crystal & symmetry & system & theory & remark & result \\
\hline
monoclinic LaScTiBiO$_6$ & No. 6 & pressurized to 6 GPa & GGA-PBE & doubtful & density of states within about 0.2 eV of the Fermi level 0.043 states/eV per atom \\
tetragonal Cu$_3$Ag$_3$Sn$_2$ & No. 99 & pressurized to 5 GPa & RPBE & - & density of states within about 0.2 eV of the Fermi level 0.293 states/eV per atom \\
Ta2NbP3 & P-6 & - & PW91 & - & density of states within about 0.2 eV of the Fermi level 0.400 states/eV per atom \\
trigonal AgGaSe$_2$ & No. 156 & constrained to the AgInSe$_2$ lattice & GGA-PBE & - & density of states within about 0.2 eV of the Fermi level 0.308 states/eV per atom \\
TaC & F-43m & - & RPBE & - & density of states within about 0.2 eV of the Fermi level 0.347 states/eV per atom; mean Fermi velocity 7.129 10⁵ m/s \\
cubic MgCu$_3$O$_4$ & No. 215 & pressurized to 12 GPa & vdW-DF-cx & - & density of states within about 0.2 eV of the Fermi level 1.043 states/eV per atom; largest spin moment on one atom 0.000 μB \\
tetragonal Fe$_2$Pt$_2$Pd$_3$ & No. 139 & - & r²SCAN & - & density of states within about 0.2 eV of the Fermi level 1.007 states/eV per atom; spin polarisation near the Fermi level -52.97 %; largest spin moment on one atom 3.140 μB \\
TaWC2 & P4/mmm & - & GGA-PBE & - & density of states within about 0.2 eV of the Fermi level 0.397 states/eV per atom; mean Fermi velocity 8.343 10⁵ m/s \\